{"formula": "ZrTiAg", "case": "(101) film, about 10 Å thick, with Au for the outermost Ag", "xc": "HSE06", "near-Fermi-level density of states (DOS, window half-width ≈ 0.2 eV) [states/eV per atom]": 0.531, "spin polarization near E_F [%]": 5.89, "maximum local spin moment [μB]": 1.115}
{"formula": "MgYSc", "sg": "P4/nmm", "case": "(100) surface, 5.0 Å film", "xc": "optB88-vdW", "remark": "doubtful: it includes the strain energy of another functional's geometry", "surface energy σ [J/m^2]": 1.23}
{"formula": "HfSeTe", "sg": "Cm", "case": "atomically thin sheet, thickness 1 layer", "xc": "PET-OMAD-S (machine-learned potential)", "remark": "doubtful: it includes the strain energy of another functional's geometry", "formation energy from the elements [eV per atom]": -1.05}
{"formula": "barium nickel oxide (Ba2NiO4)", "sg": "I4/mmm", "xc": "r2SCAN+rVV10", "formation energy from the elements [eV per atom]": -2.16}
{"formula": "CrCuAl intermetallic", "sg": "P4/nmm", "xc": "HSE06", "computed electronic band gap [eV]": 0.00}
{"formula": "V3Mo2Cr4 intermetallic", "sg": "P-3m1", "case": "(10-10) surface, d_slab = 7.2 Å", "xc": "HSE06", "near-Fermi-level density of states (DOS, window half-width ≈ 0.2 eV) [states/eV per atom]": 0.548}
{"formula": "Mg9In2Al intermetallic", "sg": "P4/mmm", "xc": "SOGGA", "near-Fermi-level density of states (DOS, window half-width ≈ 0.4 eV) [states/eV per atom]": 0.398}
{"formula": "Ce2N2Se(10-11) slab", "sg": "P-3m1", "case": "d_slab = 6.1 Å", "xc": "PET-OMat-S (machine-learned potential)", "surface energy σ [J/m^2]": 1.04}
{"formula": "magnesium tin fluoride (MgSnF6)", "sg": "R-3", "case": "substitutional Sb on the Sn site, 1 out of 4", "xc": "r2SCAN", "remark": "doubtful: differences from other cells or methods may come from unequal k-meshes, smearings or other settings", "maximum local spin moment [μB]": 0.246}
{"formula": "Rb6HgS4", "sg": "P63mc", "case": "Au substituting for Hg, 1 in 4", "xc": "LDA", "total spin moment per cell [μB]": 1.001, "maximum local spin moment [μB]": 0.234}
{"formula": "Cd3PbSe2Te2(0 1 0) slab", "sg": "Amm2", "case": "d_slab = 15.1 Å", "xc": "MS-PBEl", "remark": "doubtful: it includes the strain energy of another functional's geometry", "surface energy σ [J/m^2]": 0.09}
{"formula": "Y2PtIn intermetallic", "sg": "P4/mmm", "case": "(1 1 0) surface, d_slab = 10.0 Å", "xc": "HISS", "near-Fermi-level density of states (DOS, window half-width ≈ 0.2 eV) [states/eV per atom]": 0.410}
{"formula": "CrIr5", "sg": "Amm2", "case": "(110) surface, 5.7 Å film", "xc": "PBEsol", "remark": "doubtful", "near-Fermi-level density of states (DOS, window half-width ≈ 0.2 eV) [states/eV per atom]": 1.086, "spin polarization near E_F [%]": -0.10, "maximum local spin moment [μB]": 1.777}
{"formula": "HfMnPd14", "sg": "P4/mmm", "case": "neutral Pd vacancy (site 2 of 5), 32-atom cell", "xc": "r2SCAN", "near-Fermi-level density of states (DOS, window half-width ≈ 0.4 eV) [states/eV per atom]": 0.936, "spin polarization near E_F [%]": -8.48, "total spin moment per cell [μB]": 11.12, "maximum local spin moment [μB]": 4.119}
{"formula": "Sr2Bi3", "sg": "Pnna", "case": "(001) surface, 13.1 Å film", "xc": "PBEsol", "remark": "doubtful: the cells may differ in a second way, such as a distortion that only some of them made, so their differences needn't come from the stated change", "surface energy σ [J/m^2]": 0.68}
{"formula": "ScHfSn intermetallic", "sg": "P4/nmm", "case": "(1 0 0) surface, d_slab = 8.4 Å", "xc": "r2SCAN", "mean nearest-neighbor separation [angstrom]": 2.954, "height difference between the highest and lowest nuclei in the film [angstrom]": 6.476, "minimum interatomic distance [angstrom]": 2.901}